According to r²SCAN+rVV10, the reaction AsH3(g) + H* → AsH2* + H2(g) (exchange with a surface group; the two bonds swap partners) at a surface Ge atom next to Ge on H-covered Si(001)-2×1 (2.36 nm² cell) has a d(As-Ge) of the new bond, product of 2.44 Å.
At the r²SCAN+rVV10 level, the reaction AsH3 → AsH2* + H* on adsorbate-free Ge(100) with p(2×2) dimer buckling (supercell area of 1.28 nm²) shows a d(As–Ge) of the new bond in the product of 2.45 Å and a d(H–Ge) of the new bond in the product of 1.54 Å.